DFT results

At the HSE06 hybrid DFT level, a P-for-Ga substitution (P(Ga)) in β-Ga2O3 (on the 4i site with 4 O neighbours at a mean 1.85 Å) (remark: a further charge may be stable) shows a max. stable charge state q of 2 e and a lowest stable charge state of 0.00 e. According to a collision-limit estimate on CCSD(T)//PBE0-D3(BJ), the gas-phase reaction Cr(C6H6)(CO)3 → Cr(C6H6)(CO)2 + CO (remark: not checked against measurements; a ground state's spin is unsure; the program warned about an electronic state) has a log10 of an upper bound on the high-pressure rate constant in s⁻¹ at 200 °C of -3.8, a log10 of an upper bound on the high-pressure rate constant in s⁻¹ at 300 °C of 0.2 and a log10 of an upper bound on the high-pressure rate constant in s⁻¹ at 400 °C of 3.0.